Computed values

r2SCAN gives titanium silicon carbide MAX phase a bulk modulus of 193 GPa. Experiment gives it a bulk modulus of 206 GPa (MAX phase).

PBEsol gives orthorhombic Y2TiO5 in Pnma a shear modulus of 69 GPa and a Young's modulus of 178 GPa.

r2SCAN+U gives CaMn2F6 in P4_2/mnm, no. 136 a largest atomic moment of 4.27 μB, a magnetisation of 0.00 T and a lead of parallel spins over the best other order of -11 meV per magnetic atom.

r2SCAN predicts that Nb4Fe2N in Fd-3m, no. 227 has a largest atomic moment of 2.53 μB, a magnetisation of 0.56 T, a size of the spin polarisation at Fermi level of 49 % and a lead of parallel spins over the best other order of 66 meV per magnetic atom.

r2SCAN predicts that KSbO2 in C2/c has a formation energy of -1.7 eV per atom.

r2SCAN predicts that Vac(O)⁰ in InIrO4 in P2/c, no. 13 has a change of the net moment by a vacancy of 0.53 μB.

r2SCAN0 predicts that Sr7CuZr8(BO3)16 in P1, no. 1 has a volume of 12 Å³ per atom.

a search for hops corrected in HSE06 (with a learned potential, which alone relaxed some or all structures) predicts that LiTaO2 in P6_3/mmc, no. 194 (ion: Cu, by: interstitial, directions: 1) has a migration barrier for interstitial Cu along the easiest path, by HSE06 of 0.1 eV.